Calculated properties

formula; space group; theory; result
ScHfSnC; P-3m1; DFT-r2SCAN; atomic volume 17.8 Å3/atom
LiSr2PaS5; Cmc2_1; r²SCAN+rVV10; "hole effective mass along [001] 2.6 m0; hole effective mass along b 4.1 m0; hole effective mass along the a axis 7.0 m0"
Co2VSe4; C2/m; DFT-r2SCAN; E_form -0.54 eV atom⁻¹
inverse spinel Zn2SnO4; Imma; DFT-r2SCAN; "number of 2p electrons per oxygen atom in filled states 5.2; normalized first moment of the occupied O 2p projected density of states about the VBM -3.09 eV"
RbPbCrCl6; P312; r²SCAN+U+rVV10; "avg. Bader charge (Rb) 0.89 e; avg. Bader charge (Pb) 1.34 e; avg. Bader charge (Cr) 1.68 e; avg. Bader charge (Cl) -0.65 e"
hilgardite-type Eu2B5O9Br; -; DFT-r2SCAN; net spin moment 0.82 μB/atom
Pd5Pt2Ga3; C2/m; DFT-r2SCAN; "optical dielectric constant (real part, 633 nm) -6.2; imaginary dielectric function ε_2(633 nm) 23"
ScTiP2; R-3m; DFT-r2SCAN; "σ_abs/V for a small spherical nanoparticle in water at λ = 400–700 nm 14 μm²/μm³; σ_abs/V for a small spherical nanoparticle in water at λ = 700–1350 nm 8.6 μm²/μm³"